1. Mo₂W₅(110) surface (C2/m), 12.9 Å thick film: MS2 (remark: doubtful: it includes the strain energy of another functional's geometry) E_surf 3.84 J/m²
2. LaNiSi(100) surface (I4₁md), 8.4 Å thick film: DFT-r2SCAN E_surf 1.35 J/m²
3. FePd(112̄0) surface (P6̄m2), 8.2 Å thick film: DFT-PBE E_surf 1.53 J/m²
4. CuAl2-type CrSb₂(101) surface (I4/mcm), 10.8 Å thick film: DFT-PBE E_surf 0.60 J/m²